DFT results

Within r2SCAN+rVV10, GePbPt<sub>2</sub> in No. 31 is found to have a D(E) averaged from about 0.2 eV below to about 0.2 eV above E<sub>F</sub> of 0.352 states/eV per atom.
Al<sub>5</sub>Zn<sub>3</sub> in No. 10 (same cell size and shape as Cd<sub>3</sub>Al<sub>5</sub>) was studied in DFT-PBEsol (remark: doubtful), where its D(E) averaged from about 0.2 eV below to about 0.2 eV above E<sub>F</sub> equals 0.401 states/eV per atom.